{"compound": "VReS4", "space_group": "P-3m1, no. 164", "system": "(0001)-plane biaxial strain: +1%", "method": "PBE+D3(BJ)", "density of states within about 0.4 eV of the Fermi energy [states/eV per atom]": 0.684, "electron spin polarization in an energy window around E_F [%]": -7.61, "maximum local spin moment [Bohr magnetons]": 0.582, "strain energy per atom [meV atom⁻¹]": 1.574, "average of the two in-plane principal stresses (tension taken as positive) [GPa]": 1.556}
{"compound": "Al3O4", "space_group": "Imma, no. 74", "method": "r2SCAN+rVV10", "density of states within about 0.4 eV of the Fermi energy [states/eV per atom]": 0.172}